First-principles data

## amorphous In-Ga-Zn oxide (In:Ga:Zn = 3:1:1), O atom (neighbours Ga at 1.88 Å (which has 5 O), Zn at 1.95 Å (4 O), In at 2.11 Å (6 O); 2.21 Å from the defect) at an O vacancy (charge +2; the missing O was bonded to 1 In and 2 Ga; nearest metals Ga at 2.1 Å, Ga at 2.2 Å, In at 2.8 Å, In at 3.4 Å and In at 3.5 Å)
LAK with a full core hole on r²SCAN geometries results
remark: such values missed their lab check; a learned potential made the glass
O K-edge onset energy relative to that of the same atom in the defect-free cell: 0.01 eV
defect-induced shift of the same atom's O K-edge absorption centroid: -0.28 eV

## amorphous In-Zn oxide (In:Zn = 2:1), O atom (of a hydroxyl; neighbours Zn at 1.99 Å (which has 4 O), In at 2.30 Å (6 O), In at 2.46 Å (6 O); H at 0.983 Å; 0.98 Å from the defect) at interstitial H (charge +1; as a hydroxyl; nearest metals Zn at 2.4 Å, Zn at 2.6 Å, In at 2.7 Å, In at 2.9 Å and In at 2.9 Å)
r²SCAN with a full core hole results
remark: such values missed their lab check; a learned potential made the glass
O K-edge onset energy relative to that of the same atom in the defect-free cell: 2.22 eV
defect-induced shift of the same atom's O K-edge absorption centroid: 0.86 eV

## amorphous InGaZnO4 (cooled at 270 K/ps), O atom (neighbours Zn at 1.92 Å (which has 4 O), Zn at 2.08 Å (4 O), In at 2.16 Å (5 O), In at 2.28 Å (5 O); 3.24 Å from the defect) at an O vacancy (charge +2; the missing O was bonded to 1 In, 1 Ga and 1 Zn; nearest metals In at 2.6 Å, Zn at 2.7 Å, Zn at 2.8 Å, Ga at 2.9 Å and In at 3.1 Å)
r²SCAN with half a core hole results
remark: such values missed their lab check; a learned potential made the glass; includes a lasting rearrangement of the glass
O K-edge onset energy relative to that of the same atom in the defect-free cell: 0.44 eV
defect-induced shift of the same atom's O K-edge absorption centroid: -0.10 eV

## amorphous InGaZnO_x (In/Ga/Zn molar ratio 5/1/3), O atom (of a hydroxyl; neighbours In at 2.21 Å (which has 6 O), In at 2.24 Å (5 O), In at 2.37 Å (6 O); H at 0.992 Å; 0.99 Å from the defect) at interstitial H (charge +1; as a hydroxyl; nearest metals Ga at 2.5 Å, In at 2.6 Å, In at 2.6 Å, In at 2.9 Å and In at 3.1 Å)
LAK with a full core hole on r²SCAN geometries results
remark: such values missed their lab check; a learned potential made the glass
O K-edge onset energy relative to that of the same atom in the defect-free cell: 1.97 eV
defect-induced shift of the same atom's O K-edge absorption centroid: 1.23 eV

## In-Ga-O in the amorphous phase (In:Ga at. ratio 2:1), O atom (of a hydroxyl; neighbours Ga at 1.89 Å (which has 4 O), In at 2.33 Å (6 O), In at 2.35 Å (6 O); H at 1.003 Å; 1.0 Å from the defect) at interstitial H (charge +1; as a hydroxyl; nearest metals Ga at 2.3 Å, In at 2.4 Å, Ga at 2.6 Å, In at 3.0 Å and In at 3.4 Å)
r²SCAN with a full core hole results
remark: such values missed their lab check; a learned potential made the glass
O K-edge onset energy relative to that of the same atom in the defect-free cell: 1.71 eV
defect-induced shift of the same atom's O K-edge absorption centroid: 0.88 eV

## amorphous Ga-Zn oxide (Ga:Zn = 1:1), O atom (neighbours Ga at 1.93 Å (which has 4 O), Ga at 1.94 Å (4 O), Ga at 1.97 Å (4 O), Zn at 2.20 Å (4 O); 1.89 Å from the defect) at an O vacancy (charge +2; the missing O was bonded to 2 Ga and 1 Zn; nearest metals Ga at 1.7 Å, Ga at 2.0 Å, Zn at 2.3 Å, Ga at 2.6 Å and Ga at 2.7 Å)
r²SCAN with a full core hole results
remark: such values missed their lab check; a learned potential made the glass
O K-edge onset energy relative to that of the same atom in the defect-free cell: 0.17 eV
defect-induced shift of the same atom's O K-edge absorption centroid: -0.45 eV

## Ga-Zn-O in the amorphous phase (Ga:Zn at. ratio 5:1), O atom (of a hydroxyl; neighbours Ga at 1.82 Å (which has 4 O), Ga at 1.97 Å (6 O); H at 0.979 Å; 0.98 Å from the defect) at interstitial H (charge +1; as a hydroxyl; nearest metals Ga at 2.3 Å, Ga at 2.4 Å, Ga at 2.5 Å, Ga at 2.5 Å and Ga at 3.1 Å)
r²SCAN with a full core hole results
remark: such values missed their lab check; a learned potential made the glass
O K-edge onset energy relative to that of the same atom in the defect-free cell: 1.87 eV
defect-induced shift of the same atom's O K-edge absorption centroid: 0.86 eV

## Ga-Zn-O in the amorphous phase (Ga:Zn at. ratio 1:2), O atom (neighbours Zn at 1.95 Å (which has 4 O), Zn at 1.98 Å (3 O), Ga at 2.00 Å (4 O), Zn at 2.10 Å (4 O); 2.28 Å from the defect) at an O vacancy (charge 0; the missing O was bonded to 2 Ga and 2 Zn; nearest metals Ga at 1.5 Å, Zn at 1.5 Å, Ga at 1.9 Å, Zn at 2.9 Å and Ga at 3.5 Å)
r²SCAN with a full core hole results
remark: such values missed their lab check; a learned potential made the glass
O K-edge onset energy relative to that of the same atom in the defect-free cell: -0.36 eV
defect-induced shift of the same atom's O K-edge absorption centroid: -0.11 eV

## amorphous InGaZnO_x (In/Ga/Zn molar ratio 1/1/2), O atom (of a hydroxyl; neighbours Zn at 2.05 Å (which has 5 O), Zn at 2.06 Å (4 O), In at 2.37 Å (5 O); H at 0.966 Å; 0.97 Å from the defect) at interstitial H (charge +1; as a hydroxyl; nearest metals Zn at 2.5 Å, Zn at 2.6 Å, In at 2.8 Å, Zn at 2.8 Å and Zn at 2.9 Å)
LAK with a full core hole on r²SCAN geometries results
remark: such values missed their lab check; a learned potential made the glass
O K-edge onset energy relative to that of the same atom in the defect-free cell: 1.56 eV
defect-induced shift of the same atom's O K-edge absorption centroid: 0.89 eV

## amorphous InGaZnO_x (In/Ga/Zn molar ratio 3/2/1), O atom (neighbours Ga at 1.80 Å (which has 4 O), In at 2.15 Å (6 O), In at 2.22 Å (6 O); 2.6 Å from the defect) at an O vacancy (charge 0; the missing O was bonded to 1 In, 2 Ga and 1 Zn; nearest metals Ga at 1.8 Å, In at 1.8 Å, Zn at 2.5 Å, Ga at 2.5 Å and Ga at 3.5 Å)
r²SCAN with a full core hole results
remark: such values missed their lab check; a learned potential made the glass
O K-edge onset energy relative to that of the same atom in the defect-free cell: 0.08 eV
defect-induced shift of the same atom's O K-edge absorption centroid: 0.05 eV

## amorphous In-Ga oxide (In:Ga = 1:2), O atom (of a hydroxyl; neighbours Ga at 1.85 Å (which has 4 O), In at 2.35 Å (6 O), In at 2.49 Å (6 O); H at 1.013 Å; 1.01 Å from the defect) at interstitial H (charge +1; as a hydroxyl; nearest metals Ga at 2.4 Å, In at 2.8 Å, Ga at 2.8 Å, In at 3.0 Å and Ga at 3.1 Å)
LAK with a full core hole on r²SCAN geometries results
remark: such values missed their lab check; a learned potential made the glass
O K-edge onset energy relative to that of the same atom in the defect-free cell: 2.07 eV
defect-induced shift of the same atom's O K-edge absorption centroid: 1.13 eV

## amorphous InGaZnO_x (In/Ga/Zn molar ratio 1/4/1), O atom (neighbours Ga at 1.90 Å (which has 4 O), Ga at 1.93 Å (5 O), Ga at 2.01 Å (5 O), Zn at 2.05 Å (4 O); 2.34 Å from the defect) at an O vacancy (charge 0; the missing O was bonded to 1 In, 1 Ga and 2 Zn; nearest metals Zn at 1.7 Å, In at 1.7 Å, Zn at 1.8 Å, Ga at 2.4 Å and Ga at 3.6 Å)
r²SCAN with half a core hole results
remark: such values missed their lab check; a learned potential made the glass
O K-edge onset energy relative to that of the same atom in the defect-free cell: -0.52 eV
defect-induced shift of the same atom's O K-edge absorption centroid: -0.33 eV

## amorphous In-Zn oxide (In:Zn = 5:1), O atom (of a hydroxyl; neighbours Zn at 2.04 Å (which has 4 O), In at 2.20 Å (6 O), Zn at 2.25 Å (4 O); H at 0.965 Å; 0.97 Å from the defect) at interstitial H (charge +1; as a hydroxyl; nearest metals Zn at 2.6 Å, In at 2.7 Å, Zn at 2.8 Å, In at 2.9 Å and In at 3.2 Å)
r²SCAN with a full core hole results
remark: such values missed their lab check; a learned potential made the glass
O K-edge onset energy relative to that of the same atom in the defect-free cell: 2.11 eV
defect-induced shift of the same atom's O K-edge absorption centroid: 0.81 eV

## amorphous In-Zn oxide (In:Zn = 1:3), O atom (of a hydroxyl; neighbours Zn at 1.99 Å (which has 4 O), Zn at 1.99 Å (4 O), Zn at 1.99 Å (4 O); H at 1.033 Å; 1.03 Å from the defect) at interstitial H (charge +1; as a hydroxyl; nearest metals Zn at 2.4 Å, Zn at 2.4 Å, Zn at 2.5 Å, Zn at 2.5 Å and In at 3.0 Å)
LAK with a full core hole on r²SCAN geometries results
remark: such values missed their lab check; a learned potential made the glass; includes a lasting rearrangement of the glass
O K-edge onset energy relative to that of the same atom in the defect-free cell: 1.41 eV
defect-induced shift of the same atom's O K-edge absorption centroid: 1.32 eV

## amorphous In-Zn oxide (In:Zn = 1:2), O atom (neighbours Zn at 1.92 Å (which has 3 O), Zn at 1.93 Å (4 O), Zn at 1.97 Å (4 O), Zn at 2.13 Å (5 O); 3.31 Å from the defect) at an O vacancy (charge +2; the missing O was bonded to 1 In and 3 Zn; nearest metals Zn at 2.3 Å, In at 2.4 Å, Zn at 2.8 Å, Zn at 2.9 Å and Zn at 3.0 Å)
LAK with a full core hole on r²SCAN geometries results
remark: such values missed their lab check; a learned potential made the glass
O K-edge onset energy relative to that of the same atom in the defect-free cell: -0.69 eV
defect-induced shift of the same atom's O K-edge absorption centroid: -0.19 eV

## amorphous In-Zn oxide (In:Zn = 1:5), O atom (of a hydroxyl; neighbours Zn at 2.06 Å (which has 4 O), Zn at 2.07 Å (4 O), Zn at 2.09 Å (4 O); H at 0.970 Å; 0.97 Å from the defect) at interstitial H (charge +1; as a hydroxyl; nearest metals Zn at 2.4 Å, Zn at 2.5 Å, Zn at 2.5 Å, Zn at 2.6 Å and Zn at 2.7 Å)
LAK with a full core hole on r²SCAN geometries results
remark: such values missed their lab check; a learned potential made the glass; includes a lasting rearrangement of the glass
O K-edge onset energy relative to that of the same atom in the defect-free cell: 1.08 eV
defect-induced shift of the same atom's O K-edge absorption centroid: 0.78 eV